orthorhombic ScCuNa2F7 (Pnma, #62)
functional: r²SCAN
mean on site force constant (Na): 52 N/m
mean on site force constant (Cu): 249 N/m
mean on site force constant (Sc): 292 N/m
mean on site force constant (F): 108 N/m

monoclinic GaFeLa2O6 (P2_1/c, #14)
functional: r2SCAN+U
vibrational free energy (50 K): 57 meV/atom
vibrational free energy (100 K): 56 meV/atom
vibrational free energy (200 K): 45 meV/atom
vibrational free energy (298 K): 27 meV/atom
vibrational free energy (600 K): -68 meV/atom
vibrational free energy (1000 K): -250 meV/atom

orthorhombic PdNiCsF5 (Imma, #74), evaluated at temperature T = 300 K
functional: r2SCAN+U
median speed (heat carriers along the worst direction): 1.1 km/s
median lifetime (heat carriers along the worst direction): 0.90 ps

orthorhombic SnGa4O7 (Pmn2_1, #31)
functional: r²SCAN
mean phonon frequency (Ga): 248 cm-1
mean phonon frequency (Sn): 122 cm-1
mean phonon frequency (O): 460 cm-1